First-principles data

PBEsol gives the band of the Si-O stretch of OH bonded to Si (mixed with the motion of the slab's own bonds; 3 modes per cell) at the reacting site after the step O-H* + HfI4 → O-HfI3* + HI on hydroxylated α-cristobalite SiO$_{2}$(101) (single silanols, 4.9 OH/nm²) (1.6 nm² cell) (remark: the product may have lower forms) a mean bond distance of the stretching bonds of 1.631 Å.